DFT results

Formula	Space group	Case	lab value	Functional	Remark	Result
Zn2HgS2Te	I-4m2	P = 1.5 GPa	-	DFT-HSE06	-	unit cell dimension a 4.091 Å; lattice constant c 17.35 Å; crystal density 5.980 g/cm³; mean distance to the closest neighbouring atom 2.445 Å; minimum distance from Zn to its nearest neighbors 2.382 Å; d_max from Zn to its first coordination shell 2.596 Å
titanium vanadium oxide (TiVO3)	Pm-3m	-	-	PET-OMat-S (machine-learned potential)	not the ground state	K0 186 GPa
tin selenide (SnSe2)	Pa-3	-	SnSe2 (P-3m1): formation enthalpy -124.7 kJ/mol (298 K)	r2SCAN+rVV10	doubtful: it includes the strain energy of another functional's geometry	ΔHf -0.21 eV atom⁻¹
Sn3S4Te2	P3m1	+2% equibiaxial strain in (0001)	-	rev-vdW-DF2	-	average DOS within approximately ±0.2 eV of the Fermi level 0.312 states/eV per atom; total energy per atom referenced to zero strain 6.161 meV atom⁻¹; average in-plane stress (tensile positive) 1.804 GPa
Ag4In3 intermetallic	I4/mmm	-	-	DFT-r2SCAN	-	calculated band-gap energy 0.00 eV
KWOsO6	P312	-	-	DFT-HSE06	-	strong optical absorption onset E_onset at 10 μm⁻¹ 3.693 eV; reflectance at 589 nm 14.13 %; index of refraction at 589 nm 2.205; imaginary refractive index (589 nm) 0.000; index of refraction at 193 nm 2.064; imaginary refractive index (193 nm) 1.112
zincblende GaSb	-	-2.4% equibiaxial strain in (001), other strain components zero	-	DFT-PBEsol	-	softest optical mode frequency at q = 0 (negative if unstable) 234.1 1/cm
C6H6O4	P21	-	-	r2SCAN+D3(BJ)	-	CBM effective mass 2.43 m_0
La5PSb4	I4/mmm	+3.6% equibiaxial strain in (001), other strain components zero	-	GAM	-	total energy per atom referenced to zero strain 23.17 meV atom⁻¹; average in-plane stress (tensile positive) 3.276 GPa
thallium selenide (Tl2Se)	P-3m1	-	-	DFT-PBEsol	-	K0 22 GPa
Ga5AlN2As4	Cm	+1.5% [001] uniaxial strain	-	DFT-r2SCAN	-	volume per atom 18.5 Å^3/atom
rubidium silver titanium selenide (Rb2Ag2TiSe4)	C222	-	-	PET-MAD-S 1.6 (machine-learned potential)	-	softest optical mode frequency at q = 0 (negative if unstable) 28.15 1/cm